First-principles data

With rev-vdW-DF2, we obtain for CH3C(CH2)NH2 on the θ-CuAl2(101) surface terminated by Al and Cu (remark: this method missed its lab check) an adsorption energy E_ads (negative = bound) of -0.96 eV and an E_form (ref. CH4(g), NH3(g), H2(g)) of 2.28 eV. With HSE06, we obtain for C on Hf's site near the interface of monoclinic HfO2(001) on amorphous SiO2 (0.4 Å into the monoclinic HfO2 from interface 2, at a site bonded to 7 O, Fermi level at the VBM of monoclinic HfO2, against graphite and hcp Hf) (remark: one site in one model; a hybrid's energy for a metal is a doubtful reference; not checked against measurements) an E_f (q = -1) of 13.14 eV. Calculations on the oxidative attack of peracetic acid on the Si–Ge bond of Si(OH)3–Ge(SiH3)3 (a cluster mimicking SiGe) in aqueous medium (3 further explicit waters, etchant at 1 mol/L, multistep oxidation) with ωB97M-V/C-PCM//B3LYP-D4 (remark: this method missed its lab check) yield a complexation free energy at 25 °C (reactant complex minus separated reactants) of 21.3 kJ/mol, a Gibbs free energy of the first transition state (Si-O bond formation and H transfer) relative to the separated reactants at 25 °C of 80.8 kJ/mol, a ΔG(INT) vs. separated reactants (adduct, 25 °C) of 66.0 kJ/mol, a ΔG(TS2) vs. separated reactants (Ge–O forming, Si–Ge and O–O breaking, 25 °C) of 77.9 kJ/mol and a Gibbs energy ΔG of the post-reactive complex relative to the reactants at infinite separation (25 °C) of -434.4 kJ/mol. With r2SCAN+rVV10, we obtain for the etch step (*Ge)2(*GeH)Ge• + CF4(g) → (*Ge)2(*GeH)GeF + CF3(g) (the dangling bond taking F from CF4) on H-Ge(100) surface (2×1, 1 H on each dimer atom) (1.28 nm² cell) a Ge-F distance at the transition state (a bond that the reaction forms) of 2.06 Å, a fluorine–carbon separation in the transition state for the bond that breaks of 1.78 angstrom and a TS imaginary frequency (lower bound) of 576 cm-1. Calculations on polar orthorhombic (Pca21) HfO2 with Gd on 12.5% of the cation sites, Si on 6.25% of the cation sites and compensating vacancies on 3.12% of the O sites (stress-free, one quasi-random Hf26Gd4Si2O62 cell, uniform polarization reversal with oxygen crossing the cation planes, through Pbcm) with PBEsol (remark: not checked against measurements; the polar phase is strongly distorted) yield a switching barrier Eb of 184.4 meV per formula unit, an energy difference between the reversed and initial states at fixed dopant positions of 29.2 meV per formula unit and a ferroelectric polarization Ps along c, half of the total reversal 2P_s of 75.5 μC cm⁻². Calculations on an As atom (bonded to 1 As at 2.44 Å, 1 Al at 2.46 Å, 1 Ga at 2.60 Å and 1 In at 2.70 Å; 4.3 Å from the defect's centre; 1.2 Å into the In0.5Ga0.5As from the interface) at a regular As-As bond with added 2 H (charge +2; 1.1 Å into the In0.5Ga0.5As from the interface) in a stack of Al2O3 on As-terminated In0.5Ga0.5As(001) with PBEsol ΔSCF on HSE06 geometries (remark: atoms' shifts narrowly missed their lab check; one small model of the interface; the alloy is an ordered stand-in; atoms move off their sites) yield an As 3d binding energy shift with respect to the same atom without the defect of 1.34 eV, an As 3d initial-state shift referenced to the same atom without the defect of 1.29 eV and a final-state component of the As 3d CLS vs. the same atom in the defect-free cell of 0.05 eV. With transition-state theory on r2SCAN+rVV10, we obtain for the etch step (*O)2SiF2 + NF3(g) → (*O)SiF3 + *ONF2 (NF3 breaking the Si-O back bond) on a-SiO2 (4.1 F/nm²) (at the Si that starts bonded to F at 1.56, F at 1.58, O at 1.60 and O at 1.61 Å, whose 1.61 Å bond breaks, 1.45 nm² cell) (remark: this method missed its lab check on barriers; a lower path may exist; one patch of a glass that a learned potential made; one site of one small amorphous model; the surface is metastable, as it has a lower form) a base-10 logarithm of the reaction rate in s⁻¹ per unoccupied site, starting from the gaseous reactant at 1 Torr and 25 °C of -26.6, a base-10 logarithm of the reaction rate in s⁻¹ per unoccupied site, starting from the gaseous reactant at 1 Torr and 250 °C of -14.1, a base-10 logarithm of the reaction rate in s⁻¹ per unoccupied site, starting from the gaseous reactant at 1 Torr and 600 °C of -7.2, a common logarithm of the rate coefficient in s⁻¹ for crossing the barrier from the adsorbed state at 25 °C of -21.0, a common logarithm of the rate coefficient in s⁻¹ for crossing the barrier from the adsorbed state at 250 °C of -6.6 and a common logarithm of the rate coefficient in s⁻¹ for crossing the barrier from the adsorbed state at 600 °C of 1.1. With B2GP-PLYP-D3(BJ)//ωB97X-D3(BJ), we obtain for the gas-phase dissociative ionization e⁻ + Pt(vtms)(CO)2 → Pt(CO)2 + SiMe3(vinyl)⁺ + 2 e⁻ (vtms: vinyltrimethylsilane) (remark: not checked against measurements) a 0 K thermochemical limit for the reaction of 10.55 eV. Calculations on the reaction cod* → cyclo[CH2CH2CHCHCH2CHCHCH]* + H* on Rh(100) (cod: 1,5-cyclooctadiene) with optB88-vdW//rev-vdW-DF2 (remark: the same calculation in rev-vdW-DF2 missed its lab check) yield an activation energy from the adsorbed reactant of 0.21 eV and an energy of the activated complex relative to the reactant in the gas phase of -2.07 eV. Calculations on a beryllium-on-silicon substitution (BeSi) in 3C-silicon carbide (space group F-43m, #216) (net spin 2 μB at charge 0 and 1 μB at charge -1) with r2SCAN (remark: the spin is unsure; this method missed its lab check) yield an acceptor ionization energy (0/1-) of 0.23 eV and a trap depth Ec − Et (0/1-) of 1.50 eV. As measured, SiC (6H, P63mc) has a defect level above the valence band of 320 meV, or 0.32 eV (for Be, 280 to 420 K, acceptor, photoluminescence). With r2SCAN-D4/SMD//B3LYP-D4, we obtain for the aqueous cleavage of the Ge-O bond of Ge(OH)3-OSiH3 (a cluster model of SiGe's oxide) by HF (6 further explicit waters, etchant at 1 mol/L, associative path) (remark: this method missed its lab check) a complexation free energy at 25 °C (reactant complex minus separated reactants) of 12.4 kJ/mol, a G(TS1) − G(separated reactants) for Ge–F formation at 25 °C of 25.1 kJ/mol, a Gibbs free energy of the first intermediate (adduct) relative to the separated reactants at 25 °C of 2.4 kJ/mol, a ΔG(TS2, 2 H transfers) vs. separated reactants at 25 °C of 15.6 kJ/mol, a relative Gibbs energy of the adduct INT2 (25 °C, separated reactants as zero) of 12.7 kJ/mol and a ΔG‡ for Ge-O bond cleavage via TS3 measured from the separated reactants at 25 °C of 29.2 kJ/mol. Calculations on cleavage through a sheet of Bi on Ir sites in the (111) plane of Ir (space group Fm-3m) (3.91 Bi per nm² or 1 per 4 primitive cells of the plane, neutral cell, cut between atomic planes 2.22 Å apart) with PBEsol on rescaled r2SCAN geometries (remark: the same calculation in r2SCAN missed its lab check) yield a relaxed ΔW_sep per Bi atom (bulk-to-surface E_seg, negative if embrittling) of -3.52 eV and a relative change in relaxed W_sep vs. the pure crystal of -41.7 %. With r2SCAN-D4//ωB97X-D3(BJ), we obtain for the gas-phase insertion SiH(N(CH3)2)3 + GeH2 → CH3N(CH3)Si(GeH3)(N(CH3)2)N(CH3)CH3 a heat of reaction ΔH at 298 K of -188.7 kJ/mol. Calculations on a vanadium-on-yttrium substitution in cubic yttrium oxide (space group Ia-3, #206) (on the Y site with 6 O neighbours at a mean 2.28 Å, net spin 0 μB at charge +2 and 1 μB at charge +1) with r2SCAN (remark: this method missed its lab check) yield a trap level Et − Ev (2+/1+) of 1.61 eV and a trap depth Ec − Et (2+/1+) of 3.06 eV. With r2SCAN + Boltzmann transport, we obtain for L12 NbRu3 (space group Pm-3m, #221) (remark: this method missed its lab check) a resistivity due to electron-phonon scattering at 295 K of 12.8 uOhm cm and a resistivity due to electron-phonon scattering at 373 K of 16.6 uOhm cm. Calculations on a Ga atom (neighbours O at 1.80, 1.83, 1.86 and 1.87 Å; nearest metal Zn at 3.13 Å; 2.27 Å from the defect) at interstitial H (charge +1; as a hydroxyl; nearest metals Ga at 2.3 Å, In at 2.6 Å, In at 2.8 Å, Ga at 3.1 Å and In at 3.2 Å) in a-In–Ga–Zn–O with cation ratio In:Ga:Zn = 2:1:1 with LAK ΔSCF on r2SCAN geometries (remark: not checked against measurements; a learned potential made the glass; includes a lasting rearrangement of the glass; without the cell's charged background, about 0.2 eV higher per unit of positive charge) yield a Ga 2p core-level shift (CLS) from the mean Ga binding energy in the pristine film of -0.05 eV.